Q: What does HSE06+BSE give for GeBiO2I [I4mm]?
A: The reflectivity at 589 nm is 24.81 % and the optical constant n at 589 nm is 2.985.

Task: estimate the WC result for tetragonal Na2CdOTe [No. 123].
Answer: reflectivity at 589 nm 26.81 %, optical constant n at 589 nm 2.960, extinction coefficient k at 589 nm 0.705, optical constant n at 193 nm 1.507 and extinction coefficient k at 193 nm 1.438

Q: What does PBEsol give for hexagonal NaAuF2 [No. 194] (constrained to the NaAgF2 lattice)?
A: The reflectivity at 589 nm is 15.63 %, the optical constant n at 589 nm is 2.231, the extinction coefficient k at 589 nm is 0.371, the optical constant n at 193 nm is 1.642 and the extinction coefficient k at 193 nm is 0.789.

Task: estimate the HSE06+BSE result for AgNbO3 [P4mm].
Answer: reflectivity at 589 nm 19.67 % and optical constant n at 589 nm 2.594

Q: What does PBEsol give for Be2TeO [Cmmm]?
A: The reflectivity at 589 nm is 22.17 %, the optical constant n at 589 nm is 2.779, the extinction coefficient k at 589 nm is 0.045, the optical constant n at 193 nm is 2.317 and the extinction coefficient k at 193 nm is 2.022.

Task: estimate the TASK result for KAuO2 [C2/m].
Answer: reflectivity at 589 nm 12.21 %, optical constant n at 589 nm 2.074, extinction coefficient k at 589 nm 0.001, optical constant n at 193 nm 1.106 and extinction coefficient k at 193 nm 0.446

Task: estimate the r2SCAN result for SnHgSe2 [Pmmn].
Answer: reflectivity at 589 nm 46.02 %, optical constant n at 589 nm 4.591, optical constant n at 193 nm 1.538 and extinction coefficient k at 193 nm 1.853

Task: estimate the G0W0+BSE result for cubic SrMgAlNbO6 [No. 216].
Answer: reflectivity at 589 nm 12.92 % and optical constant n at 589 nm 2.122